ordered MgTe₀.₅S₀.₂₅Se₀.₂₅ (space group Pmm2) | r2SCAN | average electron effective mass 0.27 m_0
Cd2SnS2Te (space group P3m1) | HSE06 | average electron effective mass 0.29 m_0
TlInTeS4 (space group I-4) | PBEsol | average electron effective mass 0.35 m_0
ordered SrGe₂Sb₁.₅As₀.₅ (space group Cm) | HSE06 | average electron effective mass 0.15 m_0